Task: estimate the r2SCAN+rVV10 result for a shorted capacitor of tetragonal (P4mm) BaTiO3 (001) between Ru(0001) electrodes (11 cation planes thick, ending in BaO, hcp Ru strained to fit the film, single domain) (remark: not checked against measurements).
Answer: lower principal epitaxial strain of the electrode on the film (tensile positive) -2.1 % and principal strain ε_max of the electrode constrained to the film lattice (negative if compressive) 1.8 %

Task: estimate the r2SCAN+rVV10 result for a TaC(001)/Pca2_1-Hf₀.₅Zr₀.₅O₂(001)/TaC(001) capacitor under short-circuit boundary conditions (8 cation planes thick, ordered alloy, rock-salt TaC strained to fit the film, abrupt single-domain model, polarization counted from cubic fluorite) (remark: not checked against measurements).
Answer: lower principal epitaxial strain of the electrode on the film (tensile positive) 1.1 % and principal strain ε_max of the electrode constrained to the film lattice (negative if compressive) 5.3 %